Computed values

Compound  Symmetry  Method  Result
Ba2RhCu  P63/mmc  r2SCAN+rVV10  plasma frequency 2.05 eV; root-mean-square Fermi velocity 4.20 ×10⁵ m/s; ρ0 × λ 51.5 ×10⁻¹⁶ Ω m²; minimum unscreened plasma frequency 1.79 eV; maximum Drude plasma frequency 2.49 eV; resistivity × MFP along the best axis 36.3 ×10⁻¹⁶ Ω m²
AgHI2  Pccm  r2SCAN shifted to the HSE06 gap with spin–orbit coupling  refractive index in the long-wavelength limit 2.15; high-frequency dielectric constant 4.61; refractive index n (λ = 589 nm) 2.24; optical birefringence (λ → ∞) 0.220; Δn(589 nm) 0.257; V-number 16
Ca3Au7Sn3  P63/m  r2SCAN  Fermi-level DOS including spin-orbit effects 0.42 per eV per atom
La6GeAs2Se3  C2/m  r2SCAN+rVV10  reflectance at 450 nm 30 %; reflectance at 550 nm 26 %; reflectance at 633 nm 24 %; reflectance at 650 nm 24 %
Cs2BiPaO6  Fm-3m  r2SCAN  average Bader volume per Cs atom 27.0 Å3; average Bader volume per Bi atom 13.4 Å3; average Bader volume per Pa atom 15.5 Å3; average Bader volume per O atom 13.8 Å3
NH4PO2F2  Pnma  r2SCAN+rVV10  me* along a 0.53 m₀; c-axis electron effective mass 0.56 m₀; b-axis electron effective mass 0.57 m₀
FrRbI2  R-3m  r2SCAN+rVV10  electron DOS effective mass 0.33 m₀; effective DOS Nc (T = 300 K) 4.8e+18 cm⁻³; energy separation between the two lowest conduction bands 1.75 eV; hole mass 2.7 m₀; density of states effective mass of holes 5.1 m₀; hole effective density of states (Nv) at 300 K 2.8e+20 cm⁻³
Hf3NbPd2  P4/mmm  r2SCAN  calculated Eg (with SOC) 0.00 eV